Simulation summary

| Formula | Space group | System | Method | Remark | Result |
|---|---|---|---|---|---|
| Ti | P63/mmc | Al randomly substituted for Ti, concentration of 3.1 per 100 host sites, no thermal vibrations, isotropic average | r2SCAN + Kubo-Greenwood on PBEsol geometries | not checked against measurements; the extrapolation to zero broadening is over 20% unsure | electrical resistivity in the T → 0 limit 49.1 μΩ·cm; specific residual resistivity of the defects ρ_0/c 16 μΩ cm per % of sites |
| Ru2Al3 as a non-crystalline solid | - | prepared by melt quenching, static atoms | r2SCAN + Kubo-Greenwood on PBEsol geometries | this method missed its lab check on glasses; the true value may be far higher, owing to localization; a learned potential made the glass | residual (temperature-independent) part of the resistivity 354 μΩ·cm |
| Mo | Im-3m | random distribution of interstitial oxygen, concentration of 3.0 per 100 host sites, no thermal vibrations, isotropic average | r2SCAN + Kubo-Greenwood on PBEsol geometries | not checked against measurements | electrical resistivity in the T → 0 limit 22.8 μΩ·cm; specific residual resistivity of the defects ρ_0/c 7.6 μΩ cm per % of sites |
| TiSi2 | Cmcm | random vacancies on the Si sublattice, 18% of Si sites, equivalent to 12.1 per 100 total lattice sites, no thermal vibrations, isotropic average | LDA + Kubo-Greenwood on PBEsol geometries | not checked against measurements | electrical resistivity in the T → 0 limit 168 μΩ·cm; specific residual resistivity of the defects ρ_0/c 14 μΩ cm per % of sites |
| CuAl2 | I4/mcm | random distribution of interstitial carbon, concentration of 11.9 per 100 host sites, no thermal vibrations, isotropic average | LDA + Kubo-Greenwood on PBEsol geometries | not checked against measurements | electrical resistivity in the T → 0 limit 103 μΩ·cm; specific residual resistivity of the defects ρ_0/c 8.7 μΩ cm per % of sites |
| W5Si3 | I4/mcm | randomly placed W atoms on Si sites, 6.2 per 100 lattice sites, or 17% of the Si sites, atoms at rest, averaged over directions | LDA + Kubo-Greenwood on PBEsol geometries | not checked against measurements; spin-orbit coupling, which is left out, would probably raise it | electrical resistivity in the T → 0 limit 119 μΩ·cm; specific residual resistivity of the defects ρ_0/c 19 μΩ cm per % of sites |
| IrAl | Pm-3m | random distribution of interstitial hydrogen, concentration of 11.8 per 100 host sites, no thermal vibrations, isotropic average | r2SCAN + Kubo-Greenwood on PBEsol geometries | not checked against measurements; over 15% unsure, as the sampled cells differ; spin-orbit coupling, which is left out, would probably raise it; a cell changed shape, which a film might not allow; not fully relaxed | electrical resistivity in the T → 0 limit 48.0 μΩ·cm; specific residual resistivity of the defects ρ_0/c 4.1 μΩ cm per % of sites |
| Mo65Al35 as a non-crystalline solid | - | prepared by melt quenching, static atoms | LDA + Kubo-Greenwood on PBEsol geometries | the same calculation in r2SCAN missed its lab check on glasses; a learned potential made the glass | residual (temperature-independent) part of the resistivity 152 μΩ·cm |
| TiC | Fm-3m | randomly placed N atoms on C sites, 12.0 per 100 lattice sites, or 24% of the C sites, atoms at rest, averaged over directions | r2SCAN + Kubo-Greenwood on PBEsol geometries | not checked against measurements; the extrapolation to zero broadening is over 20% unsure; unreliable and perhaps mostly an artifact, as the method gives even the perfect crystal a sizable resistivity | electrical resistivity in the T → 0 limit 14.5 μΩ·cm; specific residual resistivity of the defects ρ_0/c 1.2 μΩ cm per % of sites |
| CoSi | P213 | random distribution of interstitial carbon, concentration of 6.2 per 100 host sites, no thermal vibrations, isotropic average | LDA + Kubo-Greenwood on PBEsol geometries | not checked against measurements; unreliable and perhaps mostly an artifact, as the method gives even the perfect crystal a sizable resistivity; the host has few or slow carriers, so it may be off severalfold; the interstitials may not be on their most stable site; another site could change it twofold or more; a cell changed shape, which a film might not allow; not fully relaxed | electrical resistivity in the T → 0 limit 364 μΩ·cm; specific residual resistivity of the defects ρ_0/c 58 μΩ cm per % of sites |
| ZrN | Fm-3m | Si randomly substituted for Zr, 6% of Zr sites, equivalent to 2.9 per 100 total lattice sites, no thermal vibrations, isotropic average | PBEsol + Kubo-Greenwood | not checked against measurements | electrical resistivity in the T → 0 limit 30.1 μΩ·cm; specific residual resistivity of the defects ρ_0/c 10 μΩ cm per % of sites |
| TaC | Fm-3m | Si randomly substituted for Ta, 6% of Ta sites, equivalent to 2.9 per 100 total lattice sites, no thermal vibrations, isotropic average | LDA + Kubo-Greenwood on PBEsol geometries | not checked against measurements | electrical resistivity in the T → 0 limit 29.3 μΩ·cm; specific residual resistivity of the defects ρ_0/c 10 μΩ cm per % of sites |
| Al | Fm-3m | random distribution of interstitial hydrogen, concentration of 5.8 per 100 host sites, no thermal vibrations, isotropic average | r2SCAN + Kubo-Greenwood on PBEsol geometries | not checked against measurements | electrical resistivity in the T → 0 limit 4.8 μΩ·cm; specific residual resistivity of the defects ρ_0/c 0.83 μΩ cm per % of sites |
| HfN | Fm-3m | randomly placed Hf vacancies, 5.8 per 100 lattice sites, or 12% of the Hf sites, atoms at rest, averaged over directions | PBEsol + Kubo-Greenwood | not checked against measurements | electrical resistivity in the T → 0 limit 53.1 μΩ·cm; specific residual resistivity of the defects ρ_0/c 9.2 μΩ cm per % of sites |
| Ir | Fm-3m | P randomly substituted for Ir, concentration of 5.8 per 100 host sites, no thermal vibrations, isotropic average | PBEsol + Kubo-Greenwood | not checked against measurements; spin-orbit coupling, which is left out, would probably raise it | electrical resistivity in the T → 0 limit 30.0 μΩ·cm; specific residual resistivity of the defects ρ_0/c 5.2 μΩ cm per % of sites |
| NiSi2 | Fm-3m | B randomly substituted for Si, 4% of Si sites, equivalent to 2.9 per 100 total lattice sites, no thermal vibrations, isotropic average | r2SCAN + Kubo-Greenwood on PBEsol geometries | not checked against measurements; the extrapolation to zero broadening is over 20% unsure; may be somewhat high, as the method gives the perfect crystal a resistivity too | electrical resistivity in the T → 0 limit 4.4 μΩ·cm; specific residual resistivity of the defects ρ_0/c 1.5 μΩ cm per % of sites |